DFT results

Ca3Cu2O4Br2 [I4/mmm]
functional: r2SCAN+rVV10
rms displacement at 298 K (Br, c): 0.105 Å
rms displacement at 298 K (Br, perpendicular to c): 0.106 Å